DFT results

Crystal & Space group & System & Functional & Δμ$_{tot}$ of the cell upon incorporation of a single Co atom [Bohr magnetons] \\
\hline
Ge$_{64}$Y & P-43m & Co in an interstitial position (Co$_{i}$) & r²SCAN & 0.00 \\